formula; space group; theory; result
AgAuBaSiTe4; No. 5; r²SCAN+rVV10; "maximum phonon frequency 367 cm^-1; ωLO,max at Γ 364 cm^-1; average phonon frequency ⟨ω⟩ 116 cm^-1; Debye temperature from the mean phonon frequency 222 K; largest phonon DOS gap 153 cm^-1; zero-point vibrational energy 21.5 meV per atom"
CoO2Se2Sr2Zn; No. 156; r2SCAN; "maximum phonon frequency 635 cm^-1; average phonon frequency ⟨ω⟩ 206 cm^-1; Debye temperature from the mean phonon frequency 395 K; largest phonon DOS gap 141 cm^-1; zero-point vibrational energy 38.3 meV per atom; specific heat at constant volume at 298 K 0.367 kJ/(kg K)"
As2Ba2Zn; No. 36; r²SCAN+rVV10; "maximum phonon frequency 224 cm^-1; ωLO,max at Γ 224 cm^-1; average phonon frequency ⟨ω⟩ 113 cm^-1; Debye temperature from the mean phonon frequency 216 K; largest phonon DOS gap 0 cm^-1; zero-point vibrational energy 21.0 meV per atom"
aeschynite-type CrO6WY; -; r²SCAN+U; "maximum phonon frequency 888 cm^-1; average phonon frequency ⟨ω⟩ 392 cm^-1; Debye temperature from the mean phonon frequency 752 K; largest phonon DOS gap 41 cm^-1; zero-point vibrational energy 72.9 meV per atom; specific heat at constant volume at 298 K 0.392 kJ/(kg K)"
Sm(OH)2Cl; Pnma; r2SCAN; "maximum phonon frequency 3734 cm^-1; ωLO,max at Γ 3734 cm^-1; average phonon frequency ⟨ω⟩ 731 cm^-1; Debye temperature from the mean phonon frequency 1402 K; largest phonon DOS gap 2854 cm^-1; zero-point vibrational energy 135.9 meV per atom"
CuGaO3SSr2; No. 129; r2SCAN; "maximum phonon frequency 690 cm^-1; ωLO,max at Γ 687 cm^-1; average phonon frequency ⟨ω⟩ 250 cm^-1; Debye temperature from the mean phonon frequency 480 K; largest phonon DOS gap 32 cm^-1; zero-point vibrational energy 46.6 meV per atom"
CrGa2O8Sb; No. 65; r²SCAN+U; "maximum phonon frequency 837 cm^-1; average phonon frequency ⟨ω⟩ 402 cm^-1; Debye temperature from the mean phonon frequency 771 K; largest phonon DOS gap 54 cm^-1; zero-point vibrational energy 74.8 meV per atom; specific heat at constant volume at 298 K 0.491 kJ/(kg K)"
BrCa2N; No. 166; r2SCAN; "maximum phonon frequency 502 cm^-1; ωLO,max at Γ 501 cm^-1; average phonon frequency ⟨ω⟩ 219 cm^-1; Debye temperature from the mean phonon frequency 421 K; largest phonon DOS gap 0 cm^-1; zero-point vibrational energy 40.8 meV per atom"